First-principles data

## CaNiSi2O6 (space group C2/c)
r²SCAN results
modulus of rigidity (G): 69 GPa
Young's modulus: 176 GPa

## Na$_{26}$Nb$_7$O$_{32}$Sc (space group P1)
r²SCAN results
modulus of rigidity (G): 33 GPa
Young's modulus: 85 GPa

## Hf8Ti8C7N8 (space group R-3m)
GGA-PBEsol results
modulus of rigidity (G): 180 GPa
Young's modulus: 437 GPa

## As$_6$BeSi$_3$Zn$_2$ (space group I$\bar{4}$2d)
r²SCAN results
modulus of rigidity (G): 53 GPa
Young's modulus: 130 GPa

## Ga$_2$Pt$_5$Si$_8$ (space group I4/m)
r²SCAN results
modulus of rigidity (G): 38 GPa
Young's modulus: 106 GPa

## Gd4Cr4SiO20 (space group I41/a)
r²SCAN results
modulus of rigidity (G): 44 GPa
Young's modulus: 116 GPa

## Y5Bi2Te4 (space group R-3m)
r2SCAN+rVV10 results
modulus of rigidity (G): 20 GPa
Young's modulus: 51 GPa

## Ca$_4$Li$_4$S$_5$Si$_2$ (space group P$\bar{3}$m1)
r²SCAN results
modulus of rigidity (G): 42 GPa
Young's modulus: 101 GPa